Computed values

crystal & system & theory & remark & formation energy (charge -2) [eV] \\
\hline
interstitial O in amorphous In-Ga-Zn oxide (In:Ga:Zn = 1:1:4) & at a site where it rests at charge 0 as a peroxide ion, with O bonded to Zn at 2.00 Å, In at 2.23 Å, and O bonded to Zn at 1.97 Å, Zn at 1.98 Å, Fermi level at the conduction band minimum, against ½O2 & DFT-HSE06 & a learned potential made the glass; not checked against measurements, and a related check on crystals missed; one site in one model; includes a lasting rearrangement of the glass & -1.26 \\